Within PBEsol+SOC, a (11-20)-oriented hexagonal uranium disilicide surface (10.0 Å film) (remark: doubtful: differences from other cells or methods may come from unequal k-meshes, smearings or other settings) is found to have a surface energy of 1.56 J/m2.